At the r²SCAN level, LuRuZn2 (#139) shows a basal-plane resistivity scaling figure of merit (ρ0λ) of 12.27 10⁻¹⁶ Ω m² and a ρλ figure of merit for c-axis transport of 14.44 10⁻¹⁶ Ω m².
According to r²SCAN, PtPd (#187) has a basal-plane resistivity scaling figure of merit (ρ0λ) of 4.023 10⁻¹⁶ Ω m² and a ρλ figure of merit for c-axis transport of 10.96 10⁻¹⁶ Ω m².
At the GGA-PBEsol level, Hf2TiVN (#123) (with the lattice vectors of Hf2TiTaN) shows a basal-plane resistivity scaling figure of merit (ρ0λ) of 11.22 10⁻¹⁶ Ω m² and a ρλ figure of merit for c-axis transport of 11.25 10⁻¹⁶ Ω m².
According to r²SCAN, B1 zirconium(III) nitride (uniaxial [111] strain of -3%) has a basal-plane resistivity scaling figure of merit (ρ0λ) of 6.842 10⁻¹⁶ Ω m², a ρλ figure of merit for c-axis transport of 6.944 10⁻¹⁶ Ω m², a strain energy Es of 11.66 meV per atom and a σ (uniaxial, tension positive) of -10.12 GPa.
According to r²SCAN, ZnLaPtAu (R3m) has a basal-plane resistivity scaling figure of merit (ρ0λ) of 12.35 10⁻¹⁶ Ω m² and a ρλ figure of merit for c-axis transport of 21.65 10⁻¹⁶ Ω m².
According to r²SCAN, MgScTa (I4mm) has a basal-plane resistivity scaling figure of merit (ρ0λ) of 18.05 10⁻¹⁶ Ω m² and a ρλ figure of merit for c-axis transport of 73.90 10⁻¹⁶ Ω m².
At the r²SCAN level, MgTiRu2 (#123) shows a basal-plane resistivity scaling figure of merit (ρ0λ) of 7.637 10⁻¹⁶ Ω m² and a ρλ figure of merit for c-axis transport of 5.979 10⁻¹⁶ Ω m².
At the r²SCAN level, Ca2AuSb (#123) shows a basal-plane resistivity scaling figure of merit (ρ0λ) of 67.25 10⁻¹⁶ Ω m² and a ρλ figure of merit for c-axis transport of 10.56 10⁻¹⁶ Ω m².
According to r²SCAN+D4, gold (#225) (uniaxial [111] strain of +0.75%) has a basal-plane resistivity scaling figure of merit (ρ0λ) of 8.402 10⁻¹⁶ Ω m² and a ρλ figure of merit for c-axis transport of 8.478 10⁻¹⁶ Ω m².
At the r²SCAN level, SrPdP (#187) shows a basal-plane resistivity scaling figure of merit (ρ0λ) of 11.26 10⁻¹⁶ Ω m² and a ρλ figure of merit for c-axis transport of 77.19 10⁻¹⁶ Ω m².
According to r²SCAN, IrPt2 (#139) has a basal-plane resistivity scaling figure of merit (ρ0λ) of 3.873 10⁻¹⁶ Ω m² and a ρλ figure of merit for c-axis transport of 4.095 10⁻¹⁶ Ω m².
According to r²SCAN, MoNiAu2 (#99) has a basal-plane resistivity scaling figure of merit (ρ0λ) of 8.304 10⁻¹⁶ Ω m² and a ρλ figure of merit for c-axis transport of 13.39 10⁻¹⁶ Ω m².
At the GGA-PBEsol level, SrAuGa3 (#107) shows a basal-plane resistivity scaling figure of merit (ρ0λ) of 11.63 10⁻¹⁶ Ω m², a ρλ figure of merit for c-axis transport of 16.85 10⁻¹⁶ Ω m², a Poisson's ratio (Hill) of 0.301, a longitudinal sound speed in the polycrystalline material of 3.747 km s⁻¹, a S-wave velocity of the polycrystalline material of 2.000 km s⁻¹ and a Debye temperature from elastic constants of 242.4 K.
At the GGA-PBEsol level, CaCu2Au3 (#191) shows a basal-plane resistivity scaling figure of merit (ρ0λ) of 17.97 10⁻¹⁶ Ω m², a ρλ figure of merit for c-axis transport of 8.590 10⁻¹⁶ Ω m², a Poisson's ratio (Hill) of 0.330, a longitudinal sound speed in the polycrystalline material of 3.899 km s⁻¹, a S-wave velocity of the polycrystalline material of 1.966 km s⁻¹ and a Debye temperature from elastic constants of 250.4 K.
According to GGA-PBEsol, CaScSe2 (#123) (with the lattice vectors of CaYSe2) has a basal-plane resistivity scaling figure of merit (ρ0λ) of 17.62 10⁻¹⁶ Ω m² and a ρλ figure of merit for c-axis transport of 19.12 10⁻¹⁶ Ω m².
According to r²SCAN+D3(BJ)-ATM, NbRuSi (#107) has a basal-plane resistivity scaling figure of merit (ρ0λ) of 10.17 10⁻¹⁶ Ω m² and a ρλ figure of merit for c-axis transport of 14.30 10⁻¹⁶ Ω m².
According to SOGGA, LaNiAl3 (#107) has a basal-plane resistivity scaling figure of merit (ρ0λ) of 13.21 10⁻¹⁶ Ω m², a ρλ figure of merit for c-axis transport of 14.47 10⁻¹⁶ Ω m², a Poisson's ratio (Hill) of 0.268, a longitudinal sound speed in the polycrystalline material of 5.733 km s⁻¹, a S-wave velocity of the polycrystalline material of 3.226 km s⁻¹ and a Debye temperature from elastic constants of 402.3 K.
At the r²SCAN level, silver gallium ditelluride (#166) (with the lattice vectors of InGaTe2) shows a basal-plane resistivity scaling figure of merit (ρ0λ) of 15.25 10⁻¹⁶ Ω m² and a ρλ figure of merit for c-axis transport of 15.51 10⁻¹⁶ Ω m².
According to GGA-PBEsol, MoPdGa (#187) has a basal-plane resistivity scaling figure of merit (ρ0λ) of 9.024 10⁻¹⁶ Ω m² and a ρλ figure of merit for c-axis transport of 6.232 10⁻¹⁶ Ω m².
According to r²SCAN, PdAuIn2 (P4/mmm) has a basal-plane resistivity scaling figure of merit (ρ0λ) of 11.35 10⁻¹⁶ Ω m² and a ρλ figure of merit for c-axis transport of 12.81 10⁻¹⁶ Ω m².
According to r²SCAN, SrNiSi2 (#160) has a basal-plane resistivity scaling figure of merit (ρ0λ) of 19.91 10⁻¹⁶ Ω m² and a ρλ figure of merit for c-axis transport of 59.28 10⁻¹⁶ Ω m².
According to GGA-PBEsol, Ru3Zn (#139) has a basal-plane resistivity scaling figure of merit (ρ0λ) of 4.954 10⁻¹⁶ Ω m², a ρλ figure of merit for c-axis transport of 15.91 10⁻¹⁶ Ω m², a Poisson's ratio (Hill) of 0.328, a longitudinal sound speed in the polycrystalline material of 6.004 km s⁻¹, a S-wave velocity of the polycrystalline material of 3.041 km s⁻¹ and a Debye temperature from elastic constants of 428.1 K.
At the GGA-PBEsol level, BaSr (P-6m2) shows a basal-plane resistivity scaling figure of merit (ρ0λ) of 37.89 10⁻¹⁶ Ω m² and a ρλ figure of merit for c-axis transport of 22.43 10⁻¹⁶ Ω m².
At the GGA-PBEsol level, SrTaPt (#129) shows a basal-plane resistivity scaling figure of merit (ρ0λ) of 12.58 10⁻¹⁶ Ω m², a Poisson's ratio (Hill) of 0.316, a longitudinal sound speed in the polycrystalline material of 3.409 km s⁻¹, a S-wave velocity of the polycrystalline material of 1.767 km s⁻¹ and a Debye temperature from elastic constants of 201.3 K.
According to r²SCAN, Hf2WSb (#123) has a basal-plane resistivity scaling figure of merit (ρ0λ) of 15.21 10⁻¹⁶ Ω m² and a ρλ figure of merit for c-axis transport of 8.512 10⁻¹⁶ Ω m².
According to GGA-PBEsol, Ta4WNb (#123) has a basal-plane resistivity scaling figure of merit (ρ0λ) of 4.522 10⁻¹⁶ Ω m², a ρλ figure of merit for c-axis transport of 9.342 10⁻¹⁶ Ω m², a Poisson's ratio (Hill) of 0.364, a longitudinal sound speed in the polycrystalline material of 4.349 km s⁻¹, a S-wave velocity of the polycrystalline material of 2.008 km s⁻¹ and a Debye temperature from elastic constants of 260.8 K.
According to GGA-PBEsol, MoRhCu2 (#123) (with the lattice vectors of TiRhCu2) has a basal-plane resistivity scaling figure of merit (ρ0λ) of 5.213 10⁻¹⁶ Ω m² and a ρλ figure of merit for c-axis transport of 9.836 10⁻¹⁶ Ω m².
According to r²SCAN, RuCu (#141) has a basal-plane resistivity scaling figure of merit (ρ0λ) of 6.359 10⁻¹⁶ Ω m² and a ρλ figure of merit for c-axis transport of 7.463 10⁻¹⁶ Ω m².
According to GGA-PBEsol, BaNbRhAs2 (I-4m2) has a basal-plane resistivity scaling figure of merit (ρ0λ) of 29.29 10⁻¹⁶ Ω m², a ρλ figure of merit for c-axis transport of 49.59 10⁻¹⁶ Ω m², a Poisson's ratio (Hill) of 0.367, a longitudinal sound speed in the polycrystalline material of 3.825 km s⁻¹, a S-wave velocity of the polycrystalline material of 1.751 km s⁻¹ and a Debye temperature from elastic constants of 209.9 K.
At the GGA-PBEsol level, MgYCu2 (#123) (with the lattice vectors of MgScCu2) shows a basal-plane resistivity scaling figure of merit (ρ0λ) of 10.61 10⁻¹⁶ Ω m² and a ρλ figure of merit for c-axis transport of 8.704 10⁻¹⁶ Ω m².
At the r²SCAN level, TiPdPtAu (#119) shows a basal-plane resistivity scaling figure of merit (ρ0λ) of 18.78 10⁻¹⁶ Ω m² and a ρλ figure of merit for c-axis transport of 11.47 10⁻¹⁶ Ω m².
At the GGA-PBEsol level, TiHfN2 (#166) shows a basal-plane resistivity scaling figure of merit (ρ0λ) of 6.826 10⁻¹⁶ Ω m² and a ρλ figure of merit for c-axis transport of 7.838 10⁻¹⁶ Ω m².